Simulation summary

Compound  Symmetry  Theory  Remark  Result
Sr2FeNbO6  Fm-3m, No. 225  GGA-PBEsol  not the ground state; doubtful: two programs disagree under PBEsol  spin polarisation near the Fermi level -9.06 %
ScTiCo2  Cmmm, No. 65  r²SCAN  doubtful  spin polarisation near the Fermi level 58.31 %; largest spin moment on one atom 1.243 μB